With harmonic transition-state theory on RPBE//rev-vdW-DF2, we obtain for the decomposition of adsorbed Mo(NH3)P(PF3)4 to adsorbed Mo(NH3)P(PF3)3 and PF3 over the Mo/N-terminated (001) surface of β-Mo2N a log10 of the forward rate constant in s⁻¹ (200 °C) of 6.1, a log10 of the forward rate constant in s⁻¹ (300 °C) of 7.5, a log10 of the forward rate constant in s⁻¹ (400 °C) of 8.5 and a log10 of the backward rate constant in s⁻¹ (300 °C, per site at unit coverages) of 2.7. With harmonic transition-state theory on r2SCAN+rVV10//rev-vdW-DF2, we obtain for the reaction Al(CH3)3Cl* → Al(CH3)3* + Cl* on Ni(111) (remark: the same calculation in rev-vdW-DF2 missed its lab check on barriers; a bond is so stretched that an adsorbate may be little more than its pieces; further bonds break past the saddle) a log10 of the forward rate constant in s⁻¹ (200 °C) of 11.7, a log10 of the forward rate constant in s⁻¹ (300 °C) of 11.9 and a log10 of the forward rate constant in s⁻¹ (400 °C) of 12.1. With harmonic transition-state theory on rev-vdW-DF2, we obtain for the reaction HfCpCl3* + H* → HfCl3* + CpH* on Hf/N-terminated HfN(100) (remark: this method missed its lab check on barriers; the saddle is only one stage's, and another may be higher; DFT didn't follow the whole path) a log10 of the forward rate constant in s⁻¹ (200 °C, per site at unit coverages) of -2.7, a log10 of the forward rate constant in s⁻¹ (300 °C, per site at unit coverages) of 0.0, a log10 of the forward rate constant in s⁻¹ (400 °C, per site at unit coverages) of 2.0 and a log10 of the backward rate constant in s⁻¹ (300 °C, per site at unit coverages) of 10.1. With harmonic transition-state theory on rev-vdW-DF2, we obtain for SiH3N(CH3)2* → SiH2N(CH3)2* + H* on Si-precovered Co/Si-terminated CoSi(100) (13.7 Si/nm²) (lateral cell area: 1.17 nm²) (remark: this method missed its lab check on clean surfaces' barriers; may be too fast, as any rise to the separated fragments isn't counted) a log10 of the forward rate constant in s⁻¹ (200 °C) of 4.9, a log10 of the forward rate constant in s⁻¹ (300 °C) of 6.2, a log10 of the forward rate constant in s⁻¹ (400 °C) of 7.1 and a log10 of the reaction probability per collision from the gas (300 °C) of -3.9. With harmonic transition-state theory on r2SCAN+rVV10//rev-vdW-DF2, we obtain for CH3CHCH2* scission to CH2CHCH2* + H* on Si-terminated IrSi (011) (axis convention b < a < c) precovered by 15.3 Si nm⁻² (lateral cell area: 1.57 nm²) (remark: the same calculation in rev-vdW-DF2 missed its lab check on clean surfaces' barriers; the surface itself rearranges; the barrier may be too high, as the path starts above the reactants' lowest state; the layer is metastable) a log10 of the forward rate constant in s⁻¹ (200 °C) of -3.6, a log10 of the forward rate constant in s⁻¹ (300 °C) of -0.6 and a log10 of the forward rate constant in s⁻¹ (400 °C) of 1.5. With harmonic transition-state theory on rev-vdW-DF2, we obtain for the reaction Al(CH3CH(CH2)CH3)(iPr-amd)* → Al(iPr-amd)* + CH3CH(CH2)CH3* on Al-terminated Ni2Al3(10-11) (iPr-amd: N,N'-diisopropylacetamidinate) (remark: this method missed its lab check on barriers; a much lower path may exist) a log10 of the forward rate constant in s⁻¹ (200 °C) of 1.5, a log10 of the forward rate constant in s⁻¹ (300 °C) of 3.9, a log10 of the forward rate constant in s⁻¹ (400 °C) of 5.6 and a log10 of the backward rate constant in s⁻¹ (300 °C, per site at unit coverages) of 5.2. Calculations on the elementary step HCHO* → CH2* + O* at the Co/Si-terminated (110) surface of CoSi2 with harmonic transition-state theory on optB88-vdW//rev-vdW-DF2 (remark: the same calculation in rev-vdW-DF2 missed its lab check on barriers) yield a log10 of the forward rate constant in s⁻¹ (200 °C) of 5.9, a log10 of the forward rate constant in s⁻¹ (300 °C) of 7.2, a log10 of the forward rate constant in s⁻¹ (400 °C) of 8.0, a log10 of the backward rate constant in s⁻¹ (300 °C, per site at unit coverages) of -4.6 and a log10 of the reaction probability per collision from the gas (300 °C) of 0.0. Calculations on the reaction Rh(cod)* + O* → Rh(cyclo[CH2CH2CHCHCH2CHCHCH])* + OH* on Rh(100) (cod: 1,5-cyclooctadiene) with harmonic transition-state theory on r2SCAN+rVV10//rev-vdW-DF2 (remark: the same calculation in rev-vdW-DF2 missed its lab check on barriers) yield a log10 of the forward rate constant in s⁻¹ (200 °C, per site at unit coverages) of 1.5, a log10 of the forward rate constant in s⁻¹ (300 °C, per site at unit coverages) of 3.5, a log10 of the forward rate constant in s⁻¹ (400 °C, per site at unit coverages) of 4.8 and a log10 of the backward rate constant in s⁻¹ (300 °C, per site at unit coverages) of 2.4. With harmonic transition-state theory on rev-vdW-DF2, we obtain for the reaction CH3OH* → CH3O* + H* on Ir(111) precovered with 1.9 (EtCp) per nm² (1.61 nm² cell) (remark: this method missed its lab check on clean surfaces' barriers) a log10 of the forward rate constant in s⁻¹ (200 °C) of 6.4, a log10 of the forward rate constant in s⁻¹ (300 °C) of 7.3, a log10 of the forward rate constant in s⁻¹ (400 °C) of 7.9 and a log10 of the backward rate constant in s⁻¹ (300 °C, per site at unit coverages) of 9.4. With harmonic transition-state theory on optB88-vdW//rev-vdW-DF2, we obtain for the reaction Ru(Me-amd)2(CO)2* → Ru(Me-amd)2(CO)* + CO* on Ru(0001) precovered with 1.9 Me-amd per nm² (1.59 nm² cell, Me-amd: N,N'-dimethylacetamidinate) (remark: the same calculation in rev-vdW-DF2 missed its lab check on clean surfaces' barriers; no saddle, as the path falls straight to the products; may be too fast, as any rise to the separated fragments isn't counted) a log10 of the forward rate constant in s⁻¹ (200 °C) of 11.1, a log10 of the forward rate constant in s⁻¹ (300 °C) of 11.4, a log10 of the forward rate constant in s⁻¹ (400 °C) of 11.7 and a log10 of the reaction probability per collision from the gas (300 °C, if the layer doesn't block it) of 0.0. With harmonic transition-state theory on rev-vdW-DF2, we obtain for the dissociation of adsorbed MoO2Cl2 into adsorbed MoOCl2 and O on CH3-precovered Mo(110) (3.6 CH3 per nm²) (lateral cell area: 1.12 nm²) (remark: this method missed its lab check on clean surfaces' barriers; may be too fast, as any rise to the separated fragments isn't counted) a log10 of the forward rate constant in s⁻¹ (200 °C) of 11.2, a log10 of the forward rate constant in s⁻¹ (300 °C) of 11.4, a log10 of the forward rate constant in s⁻¹ (400 °C) of 11.6 and a log10 of the reaction probability per collision from the gas (300 °C, if the layer doesn't block it) of 0.0. With harmonic transition-state theory on RPBE//rev-vdW-DF2, we obtain for the reaction AlH(acac)* → AlH* + acac* on Al-terminated NiAl(100) (acac: acetylacetonate) a log10 of the forward rate constant in s⁻¹ (200 °C) of 6.0, a log10 of the forward rate constant in s⁻¹ (300 °C) of 7.3, a log10 of the forward rate constant in s⁻¹ (400 °C) of 8.2 and a log10 of the backward rate constant in s⁻¹ (300 °C, per site at unit coverages) of 4.6. Calculations on the reaction SiH4* + F* → SiH3* + HF* on Ru/Si-terminated CsCl-type RuSi(110) precovered with 12.3 F per nm² (0.97 nm² cell) with harmonic transition-state theory on RPBE//rev-vdW-DF2 (remark: the surface itself rearranges; the layer rearranges into a lower form than its reference; an adsorbed state may be short-lived; only a state on top of the layer, and a chemisorbed one may have been missed; it may split as it lands; the layer has a lower arrangement that the search missed; may include a further rebuilding of the surface) yield a log10 of the forward rate constant in s⁻¹ (200 °C, per site at unit coverages) of -12.8, a log10 of the forward rate constant in s⁻¹ (300 °C, per site at unit coverages) of -8.7 and a log10 of the forward rate constant in s⁻¹ (400 °C, per site at unit coverages) of -5.8. With harmonic transition-state theory on rev-vdW-DF2, we obtain for the elementary step AlCl4* → AlCl3* + Cl* at the Al/Ru-terminated (110) surface of RuAl (remark: this method missed its lab check on barriers) a log10 of the forward rate constant in s⁻¹ (200 °C) of 10.2, a log10 of the forward rate constant in s⁻¹ (300 °C) of 10.5, a log10 of the forward rate constant in s⁻¹ (400 °C) of 10.8 and a log10 of the backward rate constant in s⁻¹ (300 °C, per site at unit coverages) of 5.5. Calculations on cleavage of Al(CH3)2I* into Al(CH3)2* + I* on a D0₂₃ ZrAl3(110) slab terminated by Al with harmonic transition-state theory on r2SCAN+rVV10//rev-vdW-DF2 (remark: the same calculation in rev-vdW-DF2 missed its lab check on barriers) yield a log10 of the forward rate constant in s⁻¹ (200 °C) of 11.7, a log10 of the forward rate constant in s⁻¹ (300 °C) of 11.8, a log10 of the forward rate constant in s⁻¹ (400 °C) of 11.9, a log10 of the backward rate constant in s⁻¹ (300 °C, per site at unit coverages) of 9.0 and a log10 of the reaction probability per collision from the gas (300 °C) of 0.0. Calculations on the CH2C* → CHC* + H* step on the (001) face of Al/Cu-terminated η2-CuAl, indexed with b < c < a with harmonic transition-state theory on RPBE//rev-vdW-DF2 yield a log10 of the forward rate constant in s⁻¹ (200 °C) of 1.6, a log10 of the forward rate constant in s⁻¹ (300 °C) of 3.6, a log10 of the forward rate constant in s⁻¹ (400 °C) of 5.0 and a log10 of the backward rate constant in s⁻¹ (300 °C, per site at unit coverages) of 7.5. With harmonic transition-state theory on r2SCAN+rVV10//rev-vdW-DF2, we obtain for the elementary reaction Ta(CH3)3(NH2)Cl2* + H* → Ta(CH3)2(NH2)Cl2* + CH4* on ε-TaN(10-11) with N termination (remark: the same calculation in rev-vdW-DF2 missed its lab check on barriers; a bond is so stretched that an adsorbate may be little more than its pieces; a pose with a barely broken bond is lower; the barrier may be far too high, as the path may not begin at the reactant's lowest pose; the path may not begin at the reactant's pose; no saddle, as the path falls straight to the products) a log10 of the forward rate constant in s⁻¹ (300 °C, per site at unit coverages) of 0.4 and a log10 of the forward rate constant in s⁻¹ (400 °C, per site at unit coverages) of 2.2. With harmonic transition-state theory on RPBE//rev-vdW-DF2, we obtain for *CH3N(CH3)CH2CHN(CH3)CH3 decomposition to *CH3N(CH3)CHCH2 + *N(CH3)2 over the Ni/Si-terminated (010) facet of NiSi (lattice constants b < a < c) a log10 of the forward rate constant in s⁻¹ (200 °C) of 1.7, a log10 of the forward rate constant in s⁻¹ (300 °C) of 3.9, a log10 of the forward rate constant in s⁻¹ (400 °C) of 5.5 and a log10 of the backward rate constant in s⁻¹ (300 °C, per site at unit coverages) of -6.4. Calculations on Al(CH3)2Cl(a) → Al(CH3)Cl(a) + CH3(a) on Al-terminated Al3Ta(110) with 3.6 adsorbed N(CH3)2 per nm² (lateral cell area: 1.4 nm²) with harmonic transition-state theory on rev-vdW-DF2 (remark: this method missed its lab check on clean surfaces' barriers; the layer rearranges into a higher form than its reference, and a lower one may exist; may be too fast, as any rise to the separated fragments isn't counted) yield a log10 of the forward rate constant in s⁻¹ (200 °C) of 7.1, a log10 of the forward rate constant in s⁻¹ (300 °C) of 8.2, a log10 of the forward rate constant in s⁻¹ (400 °C) of 9.0 and a log10 of the reaction probability per collision from the gas (300 °C, if the layer doesn't block it) of -5.8. Calculations on the splitting of surface-bound Si3H8 into adsorbed SiH3SiHSiH3 and one hydrogen adatom on the silicon-terminated (10-12) face of NbSi2 precovered with 16.3 fluorine atoms per square nanometer (lateral cell area: 1.53 nm²) with harmonic transition-state theory on r2SCAN+rVV10//rev-vdW-DF2 (remark: the same calculation in rev-vdW-DF2 missed its lab check on clean surfaces' barriers; the surface itself rearranges; the layer rearranges into a lower form than its reference; it may split as it lands; the layer has a lower arrangement that the search missed; counts from the reactant's rearranged layer; may include a further rebuilding of the surface) yield a log10 of the forward rate constant in s⁻¹ (200 °C) of 2.7, a log10 of the forward rate constant in s⁻¹ (300 °C) of 4.4 and a log10 of the forward rate constant in s⁻¹ (400 °C) of 5.6. With harmonic transition-state theory on rev-vdW-DF2, we obtain for I elimination from adsorbed cyclo[CH(SiI)CHCHCHCH] to cyclo[CH(Si)CHCHCHCH]* and I* on the C54-TiSi2(131) surface terminated by both Si and Ti (axes a < b < c) (remark: this method missed its lab check on barriers) a log10 of the forward rate constant in s⁻¹ (200 °C) of 8.9, a log10 of the forward rate constant in s⁻¹ (300 °C) of 9.5, a log10 of the forward rate constant in s⁻¹ (400 °C) of 9.9 and a log10 of the backward rate constant in s⁻¹ (300 °C, per site at unit coverages) of 2.1. With harmonic transition-state theory on r2SCAN+rVV10//rev-vdW-DF2, we obtain for the reaction SiCl* + H* → HCl* + Si* on Ni-terminated δ-Ni2Si(100) (axes b < a < c) precovered with 15.3 Si per nm² (lateral cell area: 1.05 nm²) (remark: the same calculation in rev-vdW-DF2 missed its lab check on clean surfaces' barriers; the surface itself rearranges; the barrier may be too high, as the path starts above the reactants' lowest state) a log10 of the forward rate constant in s⁻¹ (200 °C, per site at unit coverages) of -6.5, a log10 of the forward rate constant in s⁻¹ (300 °C, per site at unit coverages) of -3.0 and a log10 of the forward rate constant in s⁻¹ (400 °C, per site at unit coverages) of -0.5. Calculations on the surface reaction O2(ads) → 2 O(ads) on O-precovered tetragonal WSi2(112) (Si termination, 12.9 O/nm²) (lateral cell area: 1.24 nm²) with harmonic transition-state theory on optB88-vdW//rev-vdW-DF2 (remark: the same calculation in rev-vdW-DF2 missed its lab check on clean surfaces' barriers; the surface itself rearranges; the layer rearranges into a higher form than its reference, and a lower one may exist; it may split as it lands; may include a further rebuilding of the surface) yield a log10 of the forward rate constant in s⁻¹ (200 °C) of 9.1, a log10 of the forward rate constant in s⁻¹ (300 °C) of 9.9 and a log10 of the forward rate constant in s⁻¹ (400 °C) of 10.4. With harmonic transition-state theory on rev-vdW-DF2, we obtain for SiBr2I* → SiBrI* + Br* on Si-terminated ZrSi2(021) (c < a < b) (remark: this method missed its lab check on barriers; the saddle is mainly another motion than the bond's breaking) a log10 of the forward rate constant in s⁻¹ (200 °C) of 8.4, a log10 of the forward rate constant in s⁻¹ (300 °C) of 9.0, a log10 of the forward rate constant in s⁻¹ (400 °C) of 9.4 and a log10 of the backward rate constant in s⁻¹ (300 °C, per site at unit coverages) of 2.1. Calculations on the reaction Cu(hfac)(cod)* → Cu(hfac)* + cod* on Al-terminated θ-CuAl2(001) precovered with 3.8 C2H5 per nm² (1.83 nm² cell, cod: 1,5-cyclooctadiene, hfac: hexafluoroacetylacetonate) with harmonic transition-state theory on optB88-vdW//rev-vdW-DF2 (remark: the same calculation in rev-vdW-DF2 missed its lab check on clean surfaces' barriers; the layer rearranges into a higher form than its reference, and a lower one may exist; an adsorbed state may be short-lived; it may split as it lands; the surface itself rearranges; may be too fast, as any rise to the separated fragments isn't counted; further bonds break past the saddle) yield a log10 of the forward rate constant in s⁻¹ (200 °C) of 9.9, a log10 of the forward rate constant in s⁻¹ (300 °C) of 10.6 and a log10 of the forward rate constant in s⁻¹ (400 °C) of 11.1. Calculations on the bond scission of adsorbed BHF2 that gives BF2* and H* on platinum (111) with harmonic transition-state theory on optB88-vdW//rev-vdW-DF2 (remark: the same calculation in rev-vdW-DF2 missed its lab check on barriers; no saddle was found on the path) yield a log10 of the forward rate constant in s⁻¹ (200 °C) of 13.0, a log10 of the forward rate constant in s⁻¹ (300 °C) of 13.1, a log10 of the forward rate constant in s⁻¹ (400 °C) of 13.1, a log10 of the backward rate constant in s⁻¹ (300 °C, per site at unit coverages) of 3.9 and a log10 of the reaction probability per collision from the gas (300 °C) of -0.5. Calculations on the reaction TiCp2* + H* → Ti(Cp)* + CpH* on Si/Ti-terminated Ti5Si3(0001) with harmonic transition-state theory on optB88-vdW//rev-vdW-DF2 (remark: the same calculation in rev-vdW-DF2 missed its lab check on barriers; the program warned about an electronic state; the saddle is only one stage's, and another may be higher; a much lower path may exist; DFT didn't follow the whole path) yield a log10 of the forward rate constant in s⁻¹ (200 °C, per site at unit coverages) of -11.3, a log10 of the forward rate constant in s⁻¹ (300 °C, per site at unit coverages) of -7.1, a log10 of the forward rate constant in s⁻¹ (400 °C, per site at unit coverages) of -4.1 and a log10 of the backward rate constant in s⁻¹ (300 °C, per site at unit coverages) of 4.6.